Calculated properties

Crystal; Space group; System; Method; Result; measured
Al2Cs2SO3; R-3m, no. 166; biaxially strained by +1.5% in the (0001) plane; HSE06@PBE; calculated smallest valence-to-conduction band gap at the same k-point 4.538 eV; -
Heusler MnCo2Si; Fm-3m, no. 225; at the lattice parameters of Co2MnGa; LDA; "elastic modulus C12 176.6 GPa; elastic modulus C44 143.8 GPa; highest spin magnetic moment among all atomic sites 2.806 Bohr magnetons; Poisson's ratio νH in the Hill approximation 0.291; longitudinal sound velocity vl (polycrystalline) 6.923 km/s; vt (polycrystal) 3.757 km/s"; unstrained MnCo2Si (Heusler, Fm-3m): ordered moment 3.57 μB (for Mn)